First-principles data

| Crystal | Case | Method | Bond length from Si to the ligand's alcohol O [Å] | Si-O(carboxy) bond length [angstrom] | Shortest distance from Si to a coordinated hydroxide oxygen [angstrom] | max. silicon–hydroxide bond length r(Si–OH) [angstrom] |
|---|---|---|---|---|---|---|
| [Si(C4H3O6)(OH)3]²⁻(aq) | trigonal bipyramidal, singlet, ligand bound by 1 alcohol O and 1 carboxyl O, protonated at alcohol O; ligand, in any protonation state: L-tartrate | B3LYP-D4/C-PCM with no outer waters | 1.680 | 1.980 | 1.674 | 1.702 |
| aqueous [Si(C4H4O5)(OH)3]⁻ | trigonal bipyramidal, singlet, ligand bound by 1 alcohol O and 1 carboxyl O, protonated at carboxyl O; ligand, in any protonation state: L-malate | B3LYP-D4/C-PCM with no outer waters | 1.693 | 1.895 | 1.675 | 1.724 |